Simulation summary

bare monoclinic HfO2(001), F atom (bonded to N, and to Hf of the surface) of intact adsorbed NF3, coverage 0.95 per nm² | r2SCAN+rVV10 (remark: the surface is metastable, as it has a lower form; at best metastable, as a reacted form is lower) | d(F–N) 1.53 Å | fluorine–hafnium bond distance to the surface 2.41 Å | z coordinate relative to the highest non-hydrogen atom of the slab without adsorbate 1.0 Å